Simulation summary

With HSE06, we obtain for Al2Zn2La (P4/mmm) a theoretical band gap of 0.00 eV.

Calculations on Ga2CuPd2Sc (P-3m1) with r2SCAN+D3(BJ) yield a theoretical band gap of 0.00 eV.